Computed values

Mn3 N1 [P6322], (10-10) surface by r2SCAN => surface energy 1.48 J/m2
Br1 F2 Na1 [R-3m] by derived from G0W0 from HSE06 => widening of HSE06's gap by G0W0 2.96 eV
YAl(BO3)2 [P63/m] by r2SCAN => bulk modulus 181 GPa
Ba3 Bi4 Pt1 Sc1 [C2/m], NSP calculation by r2SCAN => volume 37.3 Å³/atom
Sn1 Ta1 [P6/mmm] by PET-MAD, harmonic, on a structure that the potential relaxed and DFT didn't => lowest optical phonon at Γ (negative if imaginary) by a learned potential 92 cm⁻¹, highest phonon at Γ without the LO shift by a learned potential 215 cm⁻¹, lowest phonon among the waves that double the cell (negative if imaginary) by a learned potential -34 cm⁻¹, most imaginary phonon (negative, or 0 if there is none) by a learned potential -34 cm⁻¹, top of the phonon spectrum by a learned potential 222 cm⁻¹
Ni4 Sb3 Te2 [P-6m2] by r2SCAN => energy of formation -0.26 eV/atom
K2 Sn1 Zn1 [Cmcm] by r2SCAN => density 3.07 g/cm³, energy above competing phases -24 meV/atom, cohesive energy 1.85 eV/atom
Sc2CrMoN4 [C2] by r2SCAN => volume 10.4 Å³/atom